First-principles data

[ωB97X-D3(BJ)] MoBr4 + HCOOH → Mo(HCOO)Br3 + HBr TS (protolysis, gas phase), triplet path: magnitude of the imaginary vibrational frequency = 99 cm-1, q_Hirshfeld (first reactant fragment) = 0.14 e, net spin population (α − β) on the first reactant moiety = 1.93
[r2SCAN ΔSCF on r2SCAN+rVV10 geometries] bare θ-TaN(0001), ending in Ta, Si atom (in C4H12NSi; bonded to N and 2 C, and to 2 Ta of the surface) of reacted SiMe2(NMe2)2 (split into C4H12NSi (on Ta) and C2H6N (on Ta)), coverage 1.12 per nm² (remark: its lab check passed, but had no case like this; the surface is metastable, as it has a lower form; other products may be lower): BE(Si 2p3/2) relative to the Fermi edge with single-line experimental calibration = 100.20 eV
[r2SCAN] wurtzite ZnO [P63mc], Cu on Zn's site next to interstitial Li, charge 0, Cs symmetry, local vibrational mode: the 6th highest of 7, mostly of atoms other than the defect's Li, in a phonon gap (remark: its lab check passed, but had no case like this): harmonic frequency shift on replacing the defect's ⁷Li with ⁶Li = 1.0 cm-1
[HSE06 on r2SCAN geometries] amorphous In-Ga-O with In:Ga = 3:1, In atom (bonded to 6 O at 2.16 to 2.27 Å), defect-free, quenched sample 8 (remark: such values missed their lab check, which had only other elements; a learned potential made the glass): C_Q (e²qQ/h) of ¹¹⁵In = 112 MHz